Formula  Symmetry  Case  Functional  Mean atomic volume [A^3/atom]
BaLaMn2S5  No. 123  at a pressure of 8 GPa  DFT-PBEsol  18.7